Computed values

compound & symmetry & case & theory & energy relative to the unstrained cell [meV/atom] & uniaxial stress, positive in tension [GPa] \\
\hline
Mg$_{2}$Zn$_{2}$SSe$_{3}$ & P3m1, no. 156 & -1% axial strain in the [11$\bar{2}$0] direction & r²SCAN & 0.470 & -0.643 \\